Formula; Space group; Case; Functional; Remark; Result
Y2GeTe7; Cmmm, orthorhombic; -; optB86b-vdW; -; "ρ 6.44 g/cm3; signed distance to the hull of all other phases (positive above) 46 meV atom⁻¹; density of states at the Fermi energy 0.29 per eV per atom"
Sc2NF3; R-3m, rhombohedral; -; DFT (r2SCAN); -; "G 40 GPa; elastic modulus (E) 110 GPa"
Sc3AlH; Pm-3m; -; DFT (r2SCAN); -; magnetic moment 0.5 μB/atom
LaCuSi3; I4mm, tetragonal; -; r2SCAN with the coupling to phonons; -; electronic specific heat coefficient γ calculated with r2SCAN 7.53 mJ/(mol K²)
ScTiPd6; Fm-3m; (110) surface; DFT (r2SCAN); -; E_surf 1.9 J m⁻²
Ca2ScO3; Immm; -; DFT (r2SCAN); -; calculated band gap E_g 0.0 eV
P2O3 (diphosphorus trioxide); P21/c, monoclinic; (010) surface plane; r2SCAN+rVV10; -; ionization energy 5.6 eV
CdZn2I6; Fdd2, orthorhombic; (001) surface plane; r2SCAN+rVV10; -; E_surf 0.1 J m⁻²
Cu3Ta7O19; P-1; (01-1) surface; r2SCAN+U; may be polar; E_surf 1.3 J m⁻²
YAl3Ge3; R-3, rhombohedral; -; DFT (r2SCAN); -; "ρ 4.20 g/cm3; signed distance to the hull of all other phases (positive above) -5 meV atom⁻¹; energy of cohesion 4.14 eV per atom; density of states at the Fermi energy 0.11 per eV per atom"
YAuO2; R-3m; -; DFT (r2SCAN); -; magnetic moment 0.0 μB/atom
Ni2AsSe; P-6m2, hexagonal; -; r2SCAN+rVV10; -; magnetic moment 0.0 μB/atom
Mo6OsGe; Pm-3, cubic; -; anisotropic Eliashberg theory in r2SCAN; -; anisotropic Migdal–Eliashberg critical temperature T_c calculated with r²SCAN 14.0 K
Er3MgHg4; Im-3m, cubic; -; DFT-LDA; -; enthalpy of formation -0.6 eV per atom
Zn2NiSeO6; C2/c, monoclinic; -; r2SCAN+U; -; K_0 165 GPa
In2SnTe; I-42d; -; r2SCAN+rVV10; -; magnetic moment 0.0 μB/atom